First-principles data

* Sc2MgZn3 (P4/mmm, no. 123): r2SCAN meta-GGA occupation n_3d per Sc atom 2.2, DOS-weighted average of E − E_F over occupied Sc 3d states -1.67 eV, occupation n_3d per Zn atom 10, DOS-weighted average of E − E_F over occupied Zn 3d states -7.44 eV
* VRhIr2 (Amm2, no. 38): r2SCAN meta-GGA occupation n_3d per V atom 3.8, DOS-weighted average of E − E_F over occupied V 3d states -2.41 eV, occupation n_4d per Rh atom 8.2, DOS-weighted average of E − E_F over occupied Rh 4d states -3.40 eV, occupation n_5d per Ir atom 7.8, DOS-weighted average of E − E_F over occupied Ir 5d states -3.77 eV
* HfTiMnCo (P4mm, no. 99): r2SCAN meta-GGA occupation n_3d per Co atom 7.8, DOS-weighted average of E − E_F over occupied Co 3d states -2.22 eV
* ScInF4 (C2/c): r2SCAN meta-GGA occupation n_2p per F atom 5.6, fluorine 2p band centre (filled states only, valence band top at zero) -5.25 eV
* Co3(C4O4)2(OH)2 (C2/m, no. 12): r2SCAN meta-GGA occupation n_3d per Co atom 7.2, cobalt 3d band centre (filled states only, valence band top at zero) -2.31 eV, occupation n_1s per H atom 0.3, hydrogen 1s band centre (filled states only, valence band top at zero) -8.21 eV, occupation n_2p per C atom 2.2, carbon 2p band centre (filled states only, valence band top at zero) -7.01 eV
* La2Pd4Sb3P (P-4m2): r2SCAN meta-GGA occupation n_5s per Sb atom 1.5, DOS-weighted average of E − E_F over occupied Sb 5s states -10.02 eV, occupation n_5p per Sb atom 3.4, DOS-weighted average of E − E_F over occupied Sb 5p states -3.54 eV, occupation n_3p per P atom 3.6, DOS-weighted average of E − E_F over occupied P 3p states -3.76 eV
* Zr4InSnC2 (P-6m2, no. 187): r2SCAN meta-GGA occupation n_5s per Sn atom 1.4, DOS-weighted average of E − E_F over occupied Sn 5s states -7.66 eV, occupation n_5p per Sn atom 2.8, DOS-weighted average of E − E_F over occupied Sn 5p states -3.00 eV, occupation n_2p per C atom 3.3, DOS-weighted average of E − E_F over occupied C 2p states -3.39 eV
* ZnInGaS4 (I-4, no. 82): r2SCAN meta-GGA occupation n_3d per Zn atom 10, zinc 3d band centre (filled states only, valence band top at zero) -5.87 eV, occupation n_5s per In atom 0.9, indium 5s band centre (filled states only, valence band top at zero) -5.97 eV, occupation n_5p per In atom 1.5, occupation n_4s per Ga atom 0.9